h-boron nitride, C–N complex (C_{B}–N_{B}), at the measured lattice, charge 0, C1 symmetry, atom: the defect's C, with 3 N as neighbours | r²SCAN | highest local vibrational mode (LVM) frequency with only this atom allowed to move 1296 1/cm | middle principal Einstein frequency of the atom with the rest of the lattice held fixed 1063 1/cm | Einstein-oscillator wavenumber ν̃_E for one atom vibrating along its axis of smallest force constant in an otherwise rigid lattice 676 1/cm
monoclinic gallium(III) oxide, N-for-O substitution, charge +1, at a 3-fold site of O, Cs symmetry, atom: the defect's N, with 1 O and 3 Ga as neighbours | PBEsol at r2SCAN's lattice | highest local vibrational mode (LVM) frequency with only this atom allowed to move 634 1/cm
GaN (gallium(III) nitride), B–Fe complex (B_{Ga}–Fe_{Ga}), charge 0, C1 symmetry, atom: the defect's B, with 4 N as neighbours | r²SCAN | highest local vibrational mode (LVM) frequency with only this atom allowed to move 627 1/cm | middle principal Einstein frequency of the atom with the rest of the lattice held fixed 621 1/cm | Einstein-oscillator wavenumber ν̃_E for one atom vibrating along its axis of smallest force constant in an otherwise rigid lattice 606 1/cm
4H-silicon carbide, P-for-C substitution complexed with a vanadium-for-Si substitution, 4H polytype, charge +1, Cs but nearly C3v symmetry, atom: the defect's P, with 3 Si and 1 V as neighbours | RPBE at r2SCAN's lattice | highest local vibrational mode (LVM) frequency with only this atom allowed to move 440 1/cm
MgO (magnesia), Sc–H complex (Sc_{Mg}–H_{i}), charge 0, C3v symmetry, atom: the defect's H, with 1 Sc, 3 Mg and 4 O as neighbours | r²SCAN | highest local vibrational mode (LVM) frequency with only this atom allowed to move 1936 1/cm | middle principal Einstein frequency of the atom with the rest of the lattice held fixed 1574 1/cm | Einstein-oscillator wavenumber ν̃_E for one atom vibrating along its axis of smallest force constant in an otherwise rigid lattice 1573 1/cm
hafnon (hafnium orthosilicate), B–vacancy complex (B_{Si}–V_{O}), charge +1, Cs symmetry, atom: the defect's B, with 3 O as neighbours | r²SCAN | highest local vibrational mode (LVM) frequency with only this atom allowed to move 1091 1/cm | middle principal Einstein frequency of the atom with the rest of the lattice held fixed 980 1/cm | Einstein-oscillator wavenumber ν̃_E for one atom vibrating along its axis of smallest force constant in an otherwise rigid lattice 652 1/cm
ferroelectric orthorhombic hafnia, Ti–H complex (Ti_{Hf}–H_{i}), charge -2, C1 symmetry, atom: the defect's H, with 3 Hf and 5 O as neighbours | r²SCAN | highest local vibrational mode (LVM) frequency with only this atom allowed to move 1568 1/cm | middle principal Einstein frequency of the atom with the rest of the lattice held fixed 1386 1/cm | Einstein-oscillator wavenumber ν̃_E for one atom vibrating along its axis of smallest force constant in an otherwise rigid lattice 1068 1/cm
α-quartz silicon dioxide (P3221, trigonal), Al–K complex (Al_{Si}–K_{i}), charge 0, C1 symmetry, atom: the defect's Al, with 4 O as neighbours | PBEsol at r2SCAN's lattice | highest local vibrational mode (LVM) frequency with only this atom allowed to move 628 1/cm
hexagonal lanthana (P-3m1, trigonal), Y–O complex (Y_{La}–O_{i}), charge 0, at a 6-fold site of O, C1 symmetry, atom: the defect's O, with 1 O, 1 Y and 3 La as neighbours | r²SCAN | highest local vibrational mode (LVM) frequency with only this atom allowed to move 687 1/cm | middle principal Einstein frequency of the atom with the rest of the lattice held fixed 359 1/cm | Einstein-oscillator wavenumber ν̃_E for one atom vibrating along its axis of smallest force constant in an otherwise rigid lattice 288 1/cm
CdTe (cadmium telluride), vacancy–H complex (V_{Cd}–H_{i}), charge -1, C3v symmetry, atom: the defect's H, with 1 Te as neighbours | r²SCAN | highest local vibrational mode (LVM) frequency with only this atom allowed to move 2051 1/cm | middle principal Einstein frequency of the atom with the rest of the lattice held fixed 376 1/cm | Einstein-oscillator wavenumber ν̃_E for one atom vibrating along its axis of smallest force constant in an otherwise rigid lattice 374 1/cm
Si (silicon), S–F complex (S_{Si}–F_{i}), charge 0, C1 but nearly Cs symmetry, atom: the defect's F, with 1 Si as neighbours | r²SCAN (remark: a nearby empty level may soften the modes too much) | highest local vibrational mode (LVM) frequency with only this atom allowed to move 675 1/cm | middle principal Einstein frequency of the atom with the rest of the lattice held fixed 127 1/cm | Einstein-oscillator wavenumber ν̃_E for one atom vibrating along its axis of smallest force constant in an otherwise rigid lattice 111 1/cm
ordered Hf0.5Zr0.5O2 (Pc, monoclinic), C–Si complex (C_{O}–Si_{Hf}), polar orthorhombic phase, Hf and Zr in alternate (001) planes, charge +2, at a 4-fold site of O, C1 symmetry, atom: the defect's Si, with 4 O and 1 C as neighbours | r²SCAN | highest local vibrational mode (LVM) frequency with only this atom allowed to move 606 1/cm | middle principal Einstein frequency of the atom with the rest of the lattice held fixed 558 1/cm | Einstein-oscillator wavenumber ν̃_E for one atom vibrating along its axis of smallest force constant in an otherwise rigid lattice 365 1/cm
α-Al2O3 (R-3c), P on O's site, charge +1, C1 symmetry, atom: the defect's P, with 1 O and 3 Al as neighbours | HSE06 at r2SCAN's lattice | highest local vibrational mode (LVM) frequency with only this atom allowed to move 596 1/cm
monoclinic ZrO2 (P21/c), Ga on Zr's site next to N on O's site, charge +3, at a 3-fold site of O, C1 symmetry, atom: the defect's N, with 2 O, 1 Ga and 1 Zr as neighbours | r²SCAN | highest local vibrational mode (LVM) frequency with only this atom allowed to move 989 1/cm | middle principal Einstein frequency of the atom with the rest of the lattice held fixed 800 1/cm | Einstein-oscillator wavenumber ν̃_E for one atom vibrating along its axis of smallest force constant in an otherwise rigid lattice 422 1/cm
C-type yttria, Al–vacancy complex (Al_{Y}–V_{O}), charge -2, C1 symmetry, atom: the defect's Al, with 2 O as neighbours | r²SCAN | highest local vibrational mode (LVM) frequency with only this atom allowed to move 419 1/cm | middle principal Einstein frequency of the atom with the rest of the lattice held fixed 352 1/cm | Einstein-oscillator wavenumber ν̃_E for one atom vibrating along its axis of smallest force constant in an otherwise rigid lattice 271 1/cm
zinc-blende GaP (F-43m), N on P's site next to Si on Ga's site, charge -1, Cs symmetry, atom: the defect's N, with 1 Si and 2 Ga as neighbours | r²SCAN | highest local vibrational mode (LVM) frequency with only this atom allowed to move 727 1/cm | middle principal Einstein frequency of the atom with the rest of the lattice held fixed 555 1/cm | Einstein-oscillator wavenumber ν̃_E for one atom vibrating along its axis of smallest force constant in an otherwise rigid lattice 228 1/cm
AlN (aluminum nitride), C–C complex (C_{N}–C_{N}), charge +3, Cs symmetry, atom: one of the defect's two C, with 1 C and 4 Al as neighbours | r²SCAN | highest local vibrational mode (LVM) frequency with only this atom allowed to move 1017 1/cm | middle principal Einstein frequency of the atom with the rest of the lattice held fixed 649 1/cm | Einstein-oscillator wavenumber ν̃_E for one atom vibrating along its axis of smallest force constant in an otherwise rigid lattice 375 1/cm
GaAs (gallium(III) arsenide), S–Zn complex (S_{As}–Zn_{Ga}), charge 0, C3v symmetry, atom: the defect's S, with 3 Ga and 1 Zn as neighbours | HSE06 at r2SCAN's lattice | ω_E (stiffest axis, all other atoms clamped, 64-site cell, 1 k-point) 251 1/cm
rutile GeO2 (P42/mnm), Al on Ge's site next to Si on Ge's site, charge -1, C2v symmetry, atom: the defect's Si, with 6 O as neighbours | HSE06 at r2SCAN's lattice | highest local vibrational mode (LVM) frequency with only this atom allowed to move 572 1/cm